DFT results

reaction [WO2(OH)2(H2O)2] + C4H6O5 ⇌ [WO(C4H4O5)(OH)2] + 3 H2O in aqueous solution, ligand, in any protonation state: L-malate by ωB97M-V/C-PCM//B3LYP-D4 with no outer waters (remark: not checked against measurements, and ωB97M-V/SMD's mean absolute error on binding constants is 8.1 log units) → log K_eq at 25 °C 7.1